Simulation summary

1. L12 Ni3Sn (space group Pm-3m, no. 221): HSE density of states within about 0.2 eV of the Fermi level 0.359 states/eV per atom, mean Fermi velocity 3.501 10⁵ m/s
2. hexagonal AgPd3AuNi (space group P-6m2, no. 187): optPBE-vdW density of states within about 0.2 eV of the Fermi level 1.543 states/eV per atom, spin polarisation near the Fermi level -61.02 %, largest spin moment on one atom 0.688 μB
3. tetragonal In3AgSb3 (space group I4mm, no. 107): BEEF-vdW density of states within about 0.2 eV of the Fermi level 0.503 states/eV per atom
4. cubic AgPt7 (space group Fm-3m, no. 225): r2SCAN+rVV10 (remark: doubtful) density of states within about 0.2 eV of the Fermi level 1.200 states/eV per atom